DFT results

[HSE06 ΔSCF on r²SCAN+rVV10 geometries] fluorinated β-Ga2O3(010), with 2.9 terminal F and 8.7 bridging F per nm², surface F atom (bonded to 2 Ga; 0.2 Å below the surface's top heavy atom; one of 4 alike) (remark: its lab check passed, but had no case like this; the surface is metastable, as it has a lower form): F 1s core-electron binding energy (CEBE) relative to vacuum after calibration to a single measured line = 692.24 eV
[r²SCAN ΔSCF on r²SCAN+rVV10 geometries] clean α-Al2O3(0001) surface, F atom (bonded to C, and to Al of the surface; one of 2 alike) of intact adsorbed hexafluoroacetylacetone (enol), at a coverage of 0.73/nm² (remark: its lab check passed, but had no case like this; at best metastable, as a reacted form is lower; a bond of the surface opens): binding energy E_b of the fluorine 1s level with respect to the vacuum level of the surface without adsorbates (calibrated to one measured line) = 693.78 eV
[PBEsol ΔSCF on r²SCAN+rVV10 geometries] bare (110) face of NiAl, F atom (bonded to 2 Al of the surface) of reacted CF2 (split into CF (on Al and Ni) and F (on Al)), at a coverage of 1.08/nm² (remark: its lab check passed, but had no case like this; other products may be lower): F 1s binding energy (referenced to the Fermi level, calibrated to one measured line) = 684.87 eV
[PBEsol ΔSCF on r²SCAN+rVV10 geometries] clean monoclinic HfO2(-111) surface, F atom (in F5Mo; bonded to Mo, and to Hf of the surface; one of 2 alike) of reacted MoF6 (split into F5Mo (on Hf and O) and F (on Hf)), at a coverage of 0.76/nm² (remark: its lab check passed, but had no case like this; other products may be lower): binding energy E_b of the fluorine 1s level with respect to the vacuum level of the surface without adsorbates (calibrated to one measured line) = 690.65 eV
[HSE06 ΔSCF on r²SCAN+rVV10 geometries] β-Si3N4 (0001) with surface densities of 6.0 nm⁻² for NH2 and 6.0 nm⁻² for NH, F atom (bonded to Hf; accepting an H bond from N; one of 2 alike) of intact adsorbed HfF4, at a coverage of 0.67/nm² (remark: its lab check passed, but had no case like this): binding energy E_b of the fluorine 1s level with respect to the vacuum level of the surface without adsorbates (calibrated to one measured line) = 688.73 eV
[RPBE ΔSCF on r²SCAN+rVV10 geometries] TaN(100) (cubic, clean, distorted), F atom (bonded to Mo; 3.4 Å above the adsorbate-free surface's top heavy atom) of intact adsorbed MoF6, at a coverage of 0.65/nm² (remark: its lab check passed, but had no case like this; the thin slab distorts; the surface is metastable, as it has a lower form; the slab is probably too thin, so it may be 0.4 eV off; at best metastable, as a reacted form is lower): F 1s binding energy (referenced to the Fermi level, calibrated to one measured line) = 682.85 eV
[RPBE ΔSCF on r²SCAN+rVV10 geometries] bare RuAl(110), F atom (bonded to Al and Ru of the surface) of reacted CF (split into C (on Al and Ru) and F (on Al and Ru)), coverage 1.00 per nm² (remark: its lab check passed, but had no case like this; other products may be lower): F 1s binding energy (referenced to the Fermi level, calibrated to one measured line) = 684.16 eV
[r²SCAN ΔSCF on r²SCAN+rVV10 geometries] am-SiO2 with a surface concentration of 4.1 Si-CH3 moieties per nm², F atom (in a molecule with no bond to the surface; bonded to C; one of 3 alike) of intact adsorbed CF3COOH, at a coverage of 0.69/nm² (remark: its lab check passed, but had no case like this; one small patch, and a learned potential made the glass): binding energy E_b of the fluorine 1s level with respect to the vacuum level of the surface without adsorbates (calibrated to one measured line) = 693.42 eV
[r²SCAN ΔSCF on r²SCAN+rVV10 geometries] adsorbate-free Ru (0001) facet, F atom (bonded to C; F-C 1.38 Å; one of 2 alike) of intact adsorbed hexafluorobutadiene, at a coverage of 0.99/nm² (remark: its lab check passed, but had no case like this): F 1s binding energy (referenced to the Fermi level, calibrated to one measured line) = 685.00 eV
[PBEsol ΔSCF on r²SCAN+rVV10 geometries] adsorbate-free Rh (111) facet, F atom (bonded to Ti) of intact adsorbed TiF4, at a coverage of 1.01/nm² (remark: its lab check passed, but had no case like this): F 1s binding energy (referenced to the Fermi level, calibrated to one measured line) = 683.79 eV
[RPBE ΔSCF on r²SCAN+rVV10 geometries] bare CoSi2(111), ending in a Si-Co-Si trilayer, F atom (bonded to C; F-C 1.34 Å; one of 2 alike) of intact adsorbed hexafluorobutadiene, coverage 0.91 per nm² (remark: its lab check passed, but had no case like this; at best metastable, as a reacted form is lower): F 1s binding energy (referenced to the Fermi level, calibrated to one measured line) = 686.42 eV
[HSE06 ΔSCF] nitrogen-containing SiO2 on the (001) surface of silicon, added F atom (bonded to 1 Si at 1.60 Å; 0.1 Å into the amorphous SiO2 from the interface) at a Si dangling bond (backed by three Si) with added F (charge 0; 0.6 Å into the Si from the interface) in a stack (remark: atoms' shifts narrowly missed their lab check; one small model of the interface): F 1s binding energy relative to the Si valence band maximum, calibrated to one experimental peak = 684.92 eV
[PBEsol ΔSCF on r²SCAN+rVV10 geometries] OH-terminated m-ZrO2(-111) (4.5 bridging OH nm⁻²), F atom (in C2F3O2; bonded to C, and to Zr of the surface) of reacted CF3COOH (split into C2F3O2 (on Zr) and H (on O)), at a coverage of 0.75/nm² (remark: its lab check passed, but had no case like this; other products may be lower): binding energy E_b of the fluorine 1s level with respect to the vacuum level of the surface without adsorbates (calibrated to one measured line) = 693.05 eV
[r²SCAN ΔSCF on r²SCAN+rVV10 geometries] clean NiSi(010) (Pnma setting, b the shortest axis), F atom (in CH2F; bonded to C) of reacted CH2F2 (split into CH2F (on Si) and F (on Si)), at a coverage of 0.89/nm² (remark: its lab check passed, but had no case like this; the thin slab distorts; the surface is metastable, as it has a lower form; other products may be lower): F 1s binding energy (referenced to the Fermi level, calibrated to one measured line) = 685.41 eV
[r²SCAN ΔSCF on r²SCAN+rVV10 geometries] bare Mo(110), F atom (bonded to 3 Mo of the surface; one of 6 alike) of reacted SF6 (split into S (on Mo) and 6 × F (on Mo)), coverage 0.89 per nm² (remark: its lab check passed, but had no case like this; other products may be lower): F 1s binding energy (referenced to the Fermi level, calibrated to one measured line) = 684.66 eV
[PBEsol ΔSCF on r²SCAN+rVV10 geometries] bare a-InGaZnO4, F atom (bonded to Ga of the surface; F-surface Ga 1.75 Å) of reacted NF3 (split into NO (with O from the slab, on O), F (on In and Zn) and 2 × F (on Ga)), at a coverage of 0.86/nm² (remark: its lab check passed, but had no case like this; one small patch, and a learned potential made the glass; other products may be lower): binding energy E_b of the fluorine 1s level with respect to the vacuum level of the surface without adsorbates (calibrated to one measured line) = 689.90 eV
[r²SCAN ΔSCF on r²SCAN+rVV10 geometries] adsorbate-free W (110) facet, F atom (bonded to 2 W of the surface) of reacted SF6 (split into FS (on W) and 5 × F (on W)), at a coverage of 0.88/nm² (remark: its lab check passed, but had no case like this; other products may be lower): F 1s binding energy (referenced to the Fermi level, calibrated to one measured line) = 684.45 eV
[r²SCAN ΔSCF on r²SCAN+rVV10 geometries] bare Cu(111), F atom (bonded to 3 Cu of the surface; one of 2 alike) of reacted XeF2 (split into Xe (with no bond to the surface) and 2 × F (on Cu)), coverage 1.14 per nm² (remark: its lab check passed, but had no case like this; other products may be lower): F 1s binding energy (referenced to the Fermi level, calibrated to one measured line) = 683.06 eV
[PBEsol ΔSCF on r²SCAN+rVV10 geometries] Si0.5Ge0.5(100)-(2×1):H with one H per dimer atom, F atom (bonded to Si of the surface; F-surface Si 1.65 Å) of reacted ClF3 (split into Cl (on Si) and 3 × F (on Si)), at a coverage of 0.82/nm² (remark: one random arrangement of the alloy; other products may be lower): binding energy E_b of the fluorine 1s level with respect to the vacuum level of the surface without adsorbates (calibrated to one measured line) = 690.22 eV
[HSE06 ΔSCF] SiO2 on the polar faces of 4H-SiC (model 3), added F atom (bonded to 1 C at 1.43 Å; 0.7 Å into the amorphous SiO2 from the interface at the C face (000-1) of 4H-SiC) at a C dangling bond (backed by three Si) with added F (charge 0; at the interface at the C face (000-1) of 4H-SiC) in a stack (remark: atoms' shifts narrowly missed their lab check; one small model of the interface): F 1s core-electron binding energy (CEBE) from the 4H-SiC VBM, with one-line calibration to experiment = 684.03 eV
[RPBE ΔSCF on r²SCAN+rVV10 geometries] gaseous bromine trifluoride (BrF3), F atom (bonded to Br; F-Br 1.74 Å), isolated gas-phase molecule: F 1s core-electron binding energy (CEBE) relative to vacuum after calibration to a single measured line = 693.63 eV, E_B(F 1s) − E_B(F 1s, F bonded to H in HF gas) = -0.68 eV
[RPBE ΔSCF on r²SCAN+rVV10 geometries] O-terminated TiN(111) (1 ML of O on the sites of the next N layer, with H on one third of the O atoms), F atom (bonded to Mo, and to Ti of the surface; accepting an H bond from O; one of 3 alike) of intact adsorbed MoF6, at a coverage of 1.08/nm² (remark: its lab check passed, but had no case like this; an idealized termination; may be in another magnetic state; a bond of the surface opens): F 1s binding energy (referenced to the Fermi level, calibrated to one measured line) = 684.54 eV
[r²SCAN ΔSCF on r²SCAN+rVV10 geometries] adsorbate-free Ir (111) facet, F atom (in F3S; bonded to S; one of 3 alike) of reacted SF4 (split into F3S (on Ir) and F (on Ir)), at a coverage of 0.98/nm² (remark: its lab check passed, but had no case like this; other products may be lower): F 1s binding energy (referenced to the Fermi level, calibrated to one measured line) = 684.14 eV
[HSE06 ΔSCF on r²SCAN+rVV10 geometries] bixbyite In2O3(111) fluorinated to 3.4 bridge-bonded F atoms nm⁻², surface F atom (bonded to 2 In; level with the surface's top heavy atom; one of 3 alike) (remark: its lab check passed, but had no case like this): F 1s core-electron binding energy (CEBE) relative to vacuum after calibration to a single measured line = 689.19 eV
[PBEsol ΔSCF on HSE06 geometries] non-crystalline Al2O3 on the (-201) plane of beta-phase Ga2O3, added F atom (bonded to 3 Ga at 1.95 to 2.19 Å; 1.1 Å into the β-Ga2O3 from the interface) at an O vacancy with added F (charge +1; 1.1 Å into the β-Ga2O3 from the interface) in a stack (remark: atoms' shifts narrowly missed their lab check; one small model of the interface; the glass has partly ordered): core-level F 1s binding energy (from the valence band maximum of β-Ga2O3, calibrated to one measured line) = 684.91 eV
[r²SCAN ΔSCF on r²SCAN+rVV10 geometries] dimerized Si(100) (2×1) fully covered by OH/H pairs, one per dimer, with the OH groups in line along one side of the row, F atom (bonded to Si of the surface; accepting an H bond from O) of reacted NF3 (split into N (on Si) and 3 × F (on Si)), at a coverage of 0.85/nm² (remark: other products may be lower): binding energy E_b of the fluorine 1s level with respect to the vacuum level of the surface without adsorbates (calibrated to one measured line) = 689.42 eV
[HSE06 ΔSCF] Si4O5N2 layer on the (001) surface of silicon, added F atom (bonded to 1 Si at 1.64 Å; 0.9 Å into the Si from the interface) at a Si dangling bond (backed by three Si, a centre of the Pb family) with added F (charge 0; 0.9 Å into the Si from the interface) in a stack (remark: atoms' shifts narrowly missed their lab check; one small model of the interface): F 1s binding energy relative to the Si valence band maximum, calibrated to one experimental peak = 684.83 eV
[HSE06 ΔSCF on HSE06+D3(BJ) geometries] a-HfO2 on monolayer WSe2, added F atom (bonded to 1 Hf at 1.91 Å; 1.3 Å into the amorphous HfO2 from the interface) at an O dangling bond (backed by one Hf) with F in place of the O (charge 0; 1.3 Å into the amorphous HfO2 from the interface) in a stack (remark: atoms' shifts narrowly missed their lab check; one small model of the interface): core-level F 1s binding energy (from the valence band maximum of monolayer WSe2, calibrated to one measured line) = 683.19 eV